First-principles data

La2Sn2O7 in #227; r2SCAN; density 6.75 g/cm³; energy relative to competing phases -120 meV/atom; cohesive energy of the solid 5.93 eV atom⁻¹
RbSr2BiO5 (001) in #71; r2SCAN+rVV10; E_surf 1.04 J/m^2
chalcopyrite CdGeP2 in I-42d; HSE06+D3; calculated E_gap 1.95 eV; vs experiment: band gap = 1.8 eV (0 K)
TlCaAsO4·6H2O in #31; DD-r2SCANH with spin-orbit coupling; difference between the lowest direct and fundamental band gaps (E_dir − Eg) in DD-r2SCANH 0.06 eV
CoGa2Al6 in #189; r2SCAN; volume 15.6 A^3/atom
In2V2O7 in #12; r2SCAN+U; density 5.01 g/cm³; energy relative to competing phases 26 meV/atom
Mg2SiO4 in Fd-3m, temperature: 300; HSE06; largest principal value of the lattice thermal conductivity tensor at 300 K (HSE06, phonon BTE) 30.25 W/m·K; average lattice thermal conductivity without isotope scattering at 300 K from the Boltzmann transport equation using HSE06 31.30 W/m·K; fractional four-phonon scattering rate Γ4/Γ_tot of heat-carrying phonons at 300 K from the HSE06 Boltzmann transport equation (BTE) 3.6 %; Λ50 at 300 K (phonon BTE, HSE06) 56.4 nm; BTE-calculated a-axis lattice thermal conductivity κL at T = 300 K at the HSE06 level 30.25 W/m·K; HSE06-BTE κl ∥ b at 300 K 30.25 W/m·K; vs experiment: Mg2SiO4 (forsterite, Pnma): thermal conductivity = 3 W/(m K) (ceramic, approximate typical value)
Ba2Mg(BO3)2 in #166, gap: HSE06, wavelength: 420, thickness: 500; r2SCAN with independent particles and HSE06's gap, where absorption reaches 1 per μm (remark: 0.60 eV above the gap); absorption onset (α = 1 μm⁻¹) 7.21 eV
Ba3Lu2MoO9 in #164; r2SCAN; density 7.42 g/cm³; energy relative to competing phases -21 meV/atom; cohesive energy of the solid 6.27 eV atom⁻¹
Hf3TiSn4O12 in Pm; r2SCANh (remark: without LO-TO splitting); ω_max(Γ) 780 cm^-1
Gd2PtAl6Si4 in R-3m, (10-17) surface; r2SCAN; E_surf 0.96 J/m^2
langasite Ba3Fe3TaSi2O14; Boltzmann equation in r2SCAN (remark: without scattering by spins); ratio of maximum to minimum directional lattice thermal conductivity at 300 K from the Boltzmann transport equation with the r2SCAN functional 1.61; κ_lat along the lowest-conductivity axis (T = 300 K, BTE, r²SCAN) 1.72 W/m·K; orientationally averaged κ_lat at 300 K from r2SCAN 2.07 W/m·K
Y2CrO6 in #121; HSE06; calculated minimum direct band gap 3.96 eV; calculated E_gap with SO coupling 3.69 eV
MnP-type WP in Pnma; PBEsol; shear modulus μ 131 GPa; elastic modulus 334 GPa
Th2CI3 (10-1) in #12; r2SCAN; vacuum work function 3.71 eV
Ni4Si in #87; r2SCAN; volume 10.4 A^3/atom